* TaFe₂B₂ in Pmc2₁: r2SCAN meta-GGA density 10.41 g/cm³, energy above competing phases 91 meV/atom, cohesive energy 6.34 eV/atom, states at Fermi level 0.41 per eV per atom
* AcSi₂ in I4₁/amd: r2SCAN meta-GGA density 6.55 g/cm³, energy above competing phases -36 meV/atom, cohesive energy 4.90 eV/atom, states at Fermi level 0.38 per eV per atom
* ThIrSi₃ in I4mm: r2SCAN meta-GGA density 9.54 g/cm³, energy above competing phases -16 meV/atom, cohesive energy 6.27 eV/atom, states at Fermi level 0.35 per eV per atom
* Ba3(BO3)As in P63/mmc: r2SCAN+rVV10 density 4.99 g/cm³, energy above competing phases -43 meV/atom, cohesive energy 5.65 eV/atom
* IrZnIn in P42/mmc: r2SCAN meta-GGA density 10.75 g/cm³, cohesive energy 3.96 eV/atom, states at Fermi level 0.278 per eV per atom
* V₁₆Se₁₅Br in Cm: r2SCAN meta-GGA density 5.80 g/cm³, energy above competing phases 59 meV/atom, cohesive energy 4.56 eV/atom
* Sc2Ni3Ga5 in Cmc21: r2SCAN meta-GGA density 6.86 g/cm³, energy above competing phases 50 meV/atom, cohesive energy 4.19 eV/atom, states at Fermi level 0.40 per eV per atom
* Nd₅Si₃N in P6₃/mcm: r2SCAN meta-GGA density 6.18 g/cm³, states at Fermi level 0.131 per eV per atom
* Al₄Bi₃As in I4̄2m: r2SCAN+rVV10 density 5.74 g/cm³, energy above competing phases 45 meV/atom, cohesive energy 3.32 eV/atom
* thiospinel CuTi2S4 in Fd-3m: r2SCAN+rVV10 density 3.88 g/cm³, energy above competing phases -25 meV/atom, cohesive energy 5.13 eV/atom, states at Fermi level 0.46 per eV per atom
* ScMo2O6 in P21: r2SCAN+U density 5.28 g/cm³, energy above competing phases 33 meV/atom
* spinel CdRh₂O₄: r2SCAN+U density 7.46 g/cm³, energy above competing phases -52 meV/atom
* BaLu₇Nb₈C₁₆ in P1̄, no spin: r2SCAN meta-GGA density 9.17 g/cm³, cohesive energy 6.88 eV/atom, states at Fermi level 0.177 per eV per atom
* Sc₂TlC in P6₃/mmc: r2SCAN meta-GGA density 6.82 g/cm³, energy above competing phases -3 meV/atom, cohesive energy 5.08 eV/atom, states at Fermi level 0.24 per eV per atom
* La₂CuIn₃ in P3m1: r2SCAN meta-GGA density 7.08 g/cm³, energy above competing phases 2 meV/atom, cohesive energy 3.73 eV/atom, states at Fermi level 0.10 per eV per atom
* Y₁₅Bi₁₆NiO₄₈ in P1: r2SCAN meta-GGA density 7.13 g/cm³, cohesive energy 5.43 eV/atom
* Cu₂ZnGeTe₃S in P1: r2SCAN meta-GGA density 5.69 g/cm³, energy above competing phases 56 meV/atom, cohesive energy 3.15 eV/atom
* LaIr₂O₆ in P3̄1m: r2SCAN meta-GGA density 8.38 g/cm³, energy above competing phases 56 meV/atom, cohesive energy 5.57 eV/atom
* ZrTiTe₄ in P2/m: optB86b-vdW density 6.39 g/cm³, energy above competing phases 12 meV/atom, states at Fermi level 0.42 per eV per atom
* tetragonal YSF: r2SCAN meta-GGA density 4.78 g/cm³, energy above competing phases -17 meV/atom, cohesive energy 6.00 eV/atom; vs experiment: density = 4.79 g/cm³ (tetragonal PbFCl type, X-ray density)
* CaNiGa₄ in Cmcm: r2SCAN meta-GGA density 6.10 g/cm³, energy above competing phases 42 meV/atom, cohesive energy 3.46 eV/atom, states at Fermi level 0.31 per eV per atom
* Pb27AuTi2O33 in P1: r2SCAN+rVV10 density 9.36 g/cm³, energy above competing phases 80 meV/atom, cohesive energy 4.40 eV/atom
* scheelite-type BaMoO4 in I41/a: r2SCAN meta-GGA density 4.90 g/cm³, energy above competing phases -114 meV/atom, cohesive energy 5.91 eV/atom; vs experiment: density = 4.975 g/cm³ (298 K)
* Sr₃CaTi₄O₁₂ in C2: r2SCAN meta-GGA density 4.85 g/cm³, energy above competing phases 10 meV/atom, cohesive energy 6.46 eV/atom